Calculated properties

CuNi$_{3}$Si$_{6}$ [R-3m]; r2SCAN meta-GGA; elastic constant C$_{11}$ 278 GPa; elastic constant C$_{12}$ 129 GPa; elastic constant C$_{13}$ 69.3 GPa; elastic constant C$_{33}$ 334 GPa; elastic constant C$_{44}$ 61.9 GPa; elastic constant C$_{14}$ -8.7 GPa
VTa$_{2}$TiC$_{4}$ [P2/m]; r2SCAN meta-GGA; elastic constant C$_{11}$ 581 GPa; elastic constant C$_{12}$ 132 GPa; elastic constant C$_{13}$ 150 GPa; elastic constant C$_{22}$ 560 GPa; elastic constant C$_{23}$ 145 GPa; elastic constant C$_{33}$ 573 GPa
RuCo$_{2}$Ba$_{3}$O$_{9}$ [Cm]; r²SCAN+U; elastic constant C$_{11}$ 202 GPa; elastic constant C$_{12}$ 71.9 GPa; elastic constant C$_{13}$ 58.7 GPa; elastic constant C$_{22}$ 199 GPa; elastic constant C$_{23}$ 58.1 GPa; elastic constant C$_{33}$ 250 GPa
In$_{3}$ZrSc$_{2}$ [P4/mmm]; r2SCAN meta-GGA; elastic constant C$_{11}$ 126 GPa; elastic constant C$_{12}$ 54.0 GPa; elastic constant C$_{13}$ 62.1 GPa; elastic constant C$_{33}$ 123 GPa; elastic constant C$_{44}$ 67.6 GPa; elastic constant C$_{66}$ 44.0 GPa